DFT results

compound  space group  case  theory  remark  result
diamond-cubic Ge  Fd-3m  B on Ge's site next to Si on Ge's site, at the measured lattice, charge -1, C3v symmetry, local vibrational mode: the 3rd highest of 4, 2-fold degenerate  r2SCAN meta-GGA  -  isotope shift of the harmonic wavenumber (³⁰Si in place of ²⁸Si at the defect's Si) -9.3 cm-1
oxidative attack of H2O2 on the Si–Si bond of Si(SiH3)F2–SiH3 (a cluster representing silicon) in water  -  stepwise oxidation mechanism, 4 additional explicit waters, etchant concentration 1 mol/L  ωB97M-V/SMD//B3LYP-D4  this method missed its lab check  Gibbs energy barrier at 25 °C (largest rise from the reactants or any minimum reached first) 58.9 kJ/mol; log10 of the Eyring rate per bond in s⁻¹ (25 °C, 1 mol/L of etchant) 2.5; log10 of the second-order Eyring rate constant per bond in L mol⁻¹ s⁻¹ (25 °C, dilute limit) 2.5
pristine CoSi2(111) terminated by a complete Si–Co–Si triple layer  -  surface Co atom (bonded to 7 Si, and to Si of the adsorbate; 0.5 Å below the adsorbate-free surface's top heavy atom) beside intact adsorbed SiH3, surface concentration Γ = 0.91 nm⁻²  PBEsol ΔSCF on r2SCAN+rVV10 geometries  its lab check passed, but had no case like this; its calibration, in a metal, may not carry over  core-level Co 2p3/2 binding energy (from the Fermi level, calibrated to one measured line) 778.73 eV
monoclinic HfO2  P2_1/c  complex formed by substitutional S on the O site and substitutional Zr on the Hf site, charge +1, spin 1/2, on the O site with 3 Hf at a mean 2.08 Å, about C1 symmetry, nucleus: Zr with 6 O at 2.04 to 2.23 Å and 1 S at 2.89 Å, part of the defect, 2.89 Å from the atom with the most spin  DD-PBE0 on HSE06 geometries  this charge is never the stable one; the isotropic part lacks core polarization  axial ⁹¹Zr hyperfine coupling b (A∥ = a + 2b) -2.98 MHz
bare tetragonal W2N(001), of the β-Mo2N type  -  etch step *NH + HCl(g) → Cl (on 2 W) + *NH-H (HCl splitting its H-Cl bond; once the site has reacted with 1 HCl), 1.46 nm² supercell  RPBE//r2SCAN+rVV10  not checked against measurements; a barrierless path may exist; a higher saddle may lie on the way; a lower path may exist; its electronic state is in doubt; the product is barely a minimum; the reference surface relaxed to a lower form; the saddle covers only a later part of the step; the saddle covers only part of the step; the surface is metastable, as it has a lower form  reverse barrier 0.01 eV
theta-Al2O3 (001) slab model (space group C2/m, 6 cation layers, no substrate)  -  Miller-indexed on a 11.8 × 2.9 × 5.6 Å cell, 2×1 surface supercell, 1 × (1 O → 2 F) on each face per 34 Å² cell  r2SCAN+rVV10  not checked against measurements  energy change from the bare film (per O replaced by 2 F, taking up HF and giving off H2O, negative if favorable) -2.800 eV; change in ionisation energy from the bare film (from the bulk band edge, mean of both faces) -1.54 eV
free-standing ZrO2 slab (parent phase: tetragonal P42/nmc, orientation: (101), cation layers: 6)  -  indexed on a 3.6 × 3.6 × 5.2 Å cell, bare, doped with 1 Nb for Zr and 1 N for O per 45 Å² cell, dopants in the middle layers  one-shot HSE06 on r2SCAN+rVV10 orbitals and geometries  not checked against measurements  solution energy (taking up monoclinic NbON and giving off monoclinic ZrO2) 0.594 eV per Nb
non-crystalline In–Ga–Zn oxide with [In]:[Ga]:[Zn] = 1:3:6  -  Zn atom (bonded to 4 O at 1.94 to 2.10 Å), melt-quench model no. 6, without defects  HSE06 on r2SCAN geometries  such values missed their lab check; a learned potential made the glass; the sign means little, as η is near 1  quadrupole coupling C_Q of ⁶⁷Zn -15.0 MHz
reconstructed amorphous InGaZnO4 with OH, then OH replaced by Br at 0.9 per nm²  -  recoil ejection of Br from the surface, outward normal impulse on an outermost bromine atom bound to 1 surface indium atom, 1.16 nm² simulation cell at 0 K  r2SCAN molecular dynamics  not checked against measurements; a learned potential made the glass  outward kinetic energy left to the Br once it has escaped (estimated after a recoil of 5.724 eV) 1.51 eV
aqueous-phase scission of the silicon–nitrogen bond in SiF3-NHSi(CH3)3 (a molecular model for SiCN) by the F⁻ ion  -  plus 3 explicit H2O, etchant conc. 1 M, proceeding associatively  ωB97M-V/C-PCM//B3LYP-D4  this method missed its lab check  Gibbs energy of the third intermediate relative to the separated reactants (adduct, 25 °C) -48.1 kJ/mol; Gibbs energy of the fourth transition state relative to the separated reactants (Si-N breaks, 25 °C) -24.0 kJ/mol; Gibbs energy of the product complex relative to the separated reactants (25 °C) -48.0 kJ/mol
the reaction HfCpCl3* + SiCl3* → HfCpCl2* + SiCl4* on Si-terminated HfSi(210) (axes b < c < a)  -  -  optB88-vdW//rev-vdW-DF2  this method puts whole depositions too far uphill  reaction energy (each species adsorbed separately) 1.92 eV
clean Ru(0001)  -  ordered monolayer of the thiol C6H5F9S (R-SH → RS* + ½ H2, R = 1H,1H,2H,2H-perfluorohexyl), areal density 3.17 nm⁻², 2-molecule supercell  optB88-vdW on rev-vdW-DF2 geometries  not checked against measurements  reaction energy per molecule (from the uncoated surface and the gas, negative if favourable) -2.77 eV
non-crystalline In–Ga–Zn oxide with [In]:[Ga]:[Zn] = 4:1:1  -  In atom (with a share of the trapped electrons; neighbours O at 2.17, 2.18, 2.20 and 2.26 Å; H at 2.12 Å; nearest metal In at 2.69 Å; 1.79 Å from the defect) at an O vacancy holding one H (charge -1; as H on metal; the missing O was bonded to 4 In; nearest metals In at 1.8 Å, In at 2.1 Å, In at 2.5 Å, In at 2.5 Å and Ga at 3.4 Å)  LAK ΔSCF on r2SCAN geometries  not checked against measurements; a learned potential made the glass; it may ionize in a larger cell; metals trap two of the electrons, and in HSE06 such forms are almost never as stable as charge +1; without the cell's charged background, about 0.2 eV higher per unit of positive charge  core-level In 3d binding-energy shift (relative to its element's mean in the defect-free film) -0.09 eV
(0001) surface of β-Si3N4 terminated by F (6.0 nm⁻²) and NH (6.0 nm⁻²)  -  etch step (*N)2SiF2 + H(g) → (*N)SiF2• + *NH (H• breaking the Si-N back bond, from the N side; once the site has reacted with 1 HF; the site also has a dative bond to *NH2), cell area 1.50 nm²  r2SCAN+rVV10  one edge is a state of the slab's back  highest occupied level of the slab (before the step, relative to vacuum) -6.47 eV; lowest unoccupied level of the slab (before the step, relative to vacuum) -1.85 eV
initially bare Al(100), after adsorbing 6.3 S per nm²  -  1.27 nm² cell  RPBE//r2SCAN+rVV10  a rebuilt layer, which a real surface needn't reach; r2SCAN+rVV10 missed its lab check on level shifts  work function 4.67 eV; change in work function from the unmodified surface 0.43 eV
β-Ga2O3  -  complex formed by substitutional Ca on the Ga site and substitutional Li on the Ga site, charge 0, spin 1/2, on the Ga site with 4 O at a mean 1.84 Å and the Ga site with 6 O at a mean 2.00 Å, about C1 symmetry, nucleus: Ca with 6 O at 2.15 to 2.44 Å, part of the defect, 2.43 Å from the atom with the most spin  r2SCAN on HSE06 geometries  -  quadrupole coupling eQVzz/h of ⁴³Ca -5.42 MHz; net spin on the atom (in its Voronoi cell) 0.001 electrons